Calculated properties

compound & symmetry & system & method & work function [eV] \\
\hline
CoNbGe2 & P4/nmm & (101) surface, 13.5 Å film & DFT-HSE06 & 4.75 \\